formula & space group & functional & remark & mixing energy relative to Zr3Ti5N4 and Hf3Ti5N4 in the Amm2 structure [meV/atom] \\
\hline
orthorhombic HfZr2Ti5N4 & No. 38 & LDA & doubtful: it includes the strain energy of another functional's geometry & -0.163 \\